Simulation summary

r2SCAN gives PtCo3 (P2/m) a D_calc of 12.66 g cm⁻³, an energy above the convex hull of competing phases of 90 meV/atom, an E_coh per atom of 4.99 eV atom⁻¹ and an electronic DOS g(EF) of 0.84 per eV per atom.
r2SCAN gives a (001) slab of Pd13MgCa2Si2 (I4mm) a surface energy of 1.33 J/m2.
r2SCAN gives HfZnSr2O5 (Ima2) a total magnetic moment per atom of 0.00 μB/atom.
r2SCAN gives OsRe4C2 (P6_3/mmc) an enthalpy of formation of -0.07 eV atom⁻¹.
r2SCAN+U gives Mo7Ta16CrO48 (P-1) (remark: the magnetic order is undecided) a maximum local magnetic moment of 3.17 μB, a volume magnetization μ0M of 0.08 T and a min(E_non-FM) − EFM of -10 meV per magnetic atom.
HSE06 with spin-orbit coupling where it matters gives Be3Zn2Ge2Si3N10 (Pmc2_1) (carriers: electrons) an average electron effective mass of 0.44 m_e.
r2SCAN gives AlGaSiO5 (Pnma) a D_calc of 3.97 g cm⁻³, an energy above the convex hull of competing phases of 9 meV/atom and an E_coh per atom of 5.98 eV atom⁻¹.
G0W0 from r2SCAN gives NaGeSiN3 (Cc) a calculated Eg^G₀W₀ of 5.52 eV.
r2SCAN gives the (212) surface of NaCu4Cd2ZnGa4 (P4/mbm) a surface energy of 0.88 J/m2.
r2SCAN predicts that V_O[0] in W3TaZn4Ba8O24 (Pm-3m) has a change in total supercell magnetisation on introducing a vacancy of 0.00 μB.
r2SCAN gives the (111) surface of SrCa2SnTe4 (Fmm2) a surface energy of 0.43 J/m2.
r2SCAN predicts that a (121) slab of Ni4Si (I4/m) (non-spin-polarized) has a workfunction of 5.12 eV.
optB86b-vdW predicts that Al7Ge6Si3Te8 (R3m) has a total magnetic moment per atom of 0.00 μB/atom.
HSE06 gives 6H-perovskite Ru2LaBa3O9 a calculated minimum direct energy gap of 1.78 eV.
r2SCAN predicts that Cu as a dilute alloying solute in Zr4ScN (C2/c) has a Cu solution energy E_sol of 0.54 eV, a dissolution energy of copper at saturation of 1.07 eV, a lattice volume change per dissolved copper atom of -10.0 Å^3 and a solution enthalpy difference (at saturation minus from the element) of 0.53 eV.
r2SCAN gives Ta2Si3As (P4/nmm) a calculated band gap Eg of 0.00 eV.